{"formula": "CCHCH2CCCH2CH2CHO* + O* → CCHCH2CCCH2CH2CO* + OH* on Ru(0001)", "xc": "rev-vdW-DF2", "remark": "this method missed its lab check; a lower path, on which other bonds change too, may exist", "activation barrier from the separately adsorbed reactants [eV]": 1.64}
{"formula": "BH3* + Cl* → BH2* + HCl* on Mo(321)", "xc": "optB88-vdW//rev-vdW-DF2", "remark": "the same calculation in rev-vdW-DF2 missed its lab check; the barrier may be too low, as DFT didn't follow the whole path", "activation barrier from the separately adsorbed reactants [eV]": 2.86}